Within r²SCAN, La3Ru2Ga7 in Cmmm is found to have a mean interband ε″ (800–2500 nm) of 26.

La2CoZnSb in P4/mmm was studied in r2SCAN+rVV10, where its mean interband ε″ (800–2500 nm) equals 27.

Within r2SCAN+rVV10, Y3In2Te6 in C2/m is found to have a mean interband ε″ (800–2500 nm) of 2.6.

Within r²SCAN, Pt2RhGe in P4/mmm is found to have a mean interband ε″ (800–2500 nm) of 20.

Within r²SCAN, BaZnSi in P6_3/mmc is found to have a mean interband ε″ (800–2500 nm) of 14.

Within r²SCAN, CuAg2Au in I4/mmm is found to have a mean interband ε″ (800–2500 nm) of 19.

Within r²SCAN, CaNbGe in P4/nmm is found to have a mean interband ε″ (800–2500 nm) of 10.

TaVCr in Imma was studied in r²SCAN, where its mean interband ε″ (800–2500 nm) equals 30.